Crystal, Symmetry, System, Theory, Energy of a vacancy of the most electronegative element [eV], Change of the net moment by a vacancy [μB]
CoHf3, Cmcm, neutral vacancy on the cobalt sublattice (VCo), DFT (r2SCAN), 1.47, 2.09
hexagonal WC, P-6m2, neutral C vacancy, DFT (r2SCAN), 2.61, 0.00
hexagonal GaYO3, P63cm, neutral vacancy on the oxygen sublattice (VO), hybrid DFT (HSE06), 4.61, 0.00
Zr4N, Cmce, neutral vacancy on the nitrogen sublattice (VN), DFT (r2SCAN), 4.31, 0.00